First-principles data

| Compound | Symmetry | System | Theory | Remark | Result |
|---|---|---|---|---|---|
| In-Zn-O in the amorphous phase (In:Zn at. ratio 1:2) | - | Zn atom (bonded to 4 O; 3.24 Å from the defect) at an O vacancy (charge +2; the missing O was bonded to 2 In and 2 Zn; nearest metals Zn at 2.2 Å, In at 2.5 Å, In at 2.6 Å, Zn at 2.7 Å and Zn at 3.1 Å) | r2SCAN | not checked against measurements; a learned potential made the glass; without the cell's charged background, about 0.2 eV higher per unit of positive charge; with the core hole its sign may differ | initial-state Zn 1s binding-energy shift (relative to its element's mean in the defect-free film) 0.14 eV; initial-state Zn 1s binding-energy shift (relative to the same atom without the defect) 0.10 eV |
| near-interface Si_Hf in an a-HfO₂/a-InGa₃Zn₂O₈ stack | - | 0.8 Å into the amorphous HfO2 from interface 2, at a site bonded to 6 O | r2SCAN | one site in one model; shallow levels aren't counted | stable charge across the gap of amorphous InGa3Zn2O8 0.00 e |
| AuAl2 | Fm-3m | free-standing 0.42 nm thick (110) film, 2 atomic layers, 300 K, current along [1-10] | r2SCAN | not checked against measurements | ballistic conductance per width 3.36 G₀/nm; ballistic conductance per cross-sectional area 0.613 ×10¹⁵ S/m²; ratio to the bulk's ballistic conductance per area 0.861; ratio to the bulk's conductivity (at the same constant relaxation time) 0.708 |
| Ru 2-mer on clean Si(100) reconstructed p(2×2) with buckled dimers | - | lowest form found, including any reaction with the surface | r2SCAN+rVV10 | an atom lies within the surface; the lowest form lies wholly beneath the top layer; it reacts with the surface, and a lower structure may well be missing | adhesion energy against the free cluster frozen in this shape (positive if bound) 12.00 eV |
| rock salt MgO | - | Nb-for-Mg substitution (Nb_Mg), charge +1, spin 1, about D4h symmetry, nucleus: O with 5 Mg at 2.06 to 2.13 Å and 1 Nb at 2.18 Å, 2.18 Å from the atom with the most spin, mean of 2 alike | r2SCAN on HSE06 geometries | - | quadrupole coupling eQVzz/h of ¹⁷O -0.98 MHz; net spin on the atom (in its Voronoi cell) 0.101 electrons |
| the aqueous cleavage of the Zn-O bond of Zn(OH)(H2O)2-OZn(OH)(H2O)2 (a cluster model of an oxide of In, Ga, Zn or Sn, such as IGZO or ITO) by acid hydrolysis with H3O⁺ | - | 3 further explicit waters, etchant at 1 mol/L, hydrolysis | B3LYP-D4/C-PCM | this method missed its lab check; the metal has fewer neighbors than in many solids, so may react far more easily than its film; the metal may hold too few waters; ωB97M-V's barriers on metals are below measured ones; forms with a further bridge, which can be much lower, were left out | Gibbs energy rise at 25 °C (between the two points that set ωB97M-V's barrier) 38.4 kJ/mol |
| amorphous oxide with a metal composition of In:Ga:Zn = 1:2:1 | - | Zn atom (bonded to 4 O; 3.11 Å from the defect) at interstitial H (charge -1; as a hydroxyl; nearest metals Ga at 2.5 Å, In at 2.7 Å, In at 3.0 Å, Ga at 3.1 Å and Zn at 3.1 Å) | r2SCAN | such values missed their lab check; a learned potential made the glass; it may ionize in a larger cell; metals trap two of the electrons, and in HSE06 such forms are almost never as stable as charge +1 | quadrupole coupling C_Q of ⁶⁷Zn -22.1 MHz; field-gradient asymmetry η 0.53 |
| short-circuited Ru(0001)/Hf₀.₅Zr₀.₅O₂(111)/Ru(0001) capacitor with a polar Pca2_1 film | - | 6 cation planes thick, ordered alloy, hcp Ru strained to fit the film, abrupt single-domain model, polarization counted from cubic fluorite, with Sn in place of all the outermost cations at its top interface, polarized away from the top interface, at the interface that the polarization points toward | r2SCAN+rVV10 | not checked against measurements; the film became distorted at an interface | distance from the film's outermost cations to the electrode's first plane 2.84 Å; buckling of the electrode's first plane 0.16 Å; Bader charge of the nearer half of the electrode -0.52 e/nm²; mean Bader charge of the film's outermost O -1.27 e; greatest height of the film's O beyond its outermost cations 0.82 Å |
| bare hexagonal La2O3(0001) | - | N atom (bonded to 2 C and Hf) of intact adsorbed Hf(NMe2)4, coverage 0.83 per nm² | PBEsol ΔSCF on r2SCAN+rVV10 geometries | its lab check passed, but had no case like this; a little less sure, as it converged slowly | core-level N 1s binding energy (from the vacuum level of the adsorbate-free surface, calibrated to one measured line) 401.92 eV |
| Ga-Zn-O in the amorphous phase (Ga:Zn at. ratio 1:5) | - | O atom (bonded to 1 Ga and 3 Zn at 1.84 to 2.11 Å), defect-free, quenched sample 3 | r2SCAN | such values missed their lab check; a learned potential made the glass | quadrupole coupling C_Q of ¹⁷O 2.40 MHz; field-gradient asymmetry η 0.69 |
| reaction Al(CH3CH(CH2)CH3)(acac)* → Al(acac)* + CH3CH(CH2)CH3* on Al-terminated Ni2Al3(10-11) | - | acac: acetylacetonate | rev-vdW-DF2 | - | Al-C distance in the transition state (breaking bond) 2.31 Å; magnitude of the transition state's imaginary frequency (rigid slab) 98 cm-1; net Bader charge on the adsorbate in the transition state -2.32 e; zero-point correction to the forward barrier 0.00 eV |
| amorphous SiO₂ slab with an areal density of 4.1 OH per nm² | - | etch step (*O)3Si(OH) + HCl(g) + H2O(g) → (*O)3SiCl + H2O(g) + H2O(g) (HCl replacing OH, with H2O as the proton's relay), at a site where one Si atom starts bonded to O at 1.59, O at 1.61, O at 1.64, O at 1.65 Å, 1.45 nm² cell | HSE06-D3(BJ)//r2SCAN+rVV10 | not checked against measurements; a proton is already shared or passed in the adsorbed state; one patch of a glass that a learned potential made; one site of one small amorphous model; the surface is metastable, as it has a lower form | co-adsorption energy of both molecules before reaction (negative if bound) -1.16 eV |